Simulation summary

CsCl-type RuTi, dilute W impurity; r2SCAN meta-GGA; heat of solution of tungsten on the titanium sublattice 0.28 eV; heat of solution of tungsten on the titanium sublattice at the solubility limit 0.34 eV; volume change per W atom substituting for Ti 0.8 Å³; W–vacancy binding energy for W on the Ti site 0.42 eV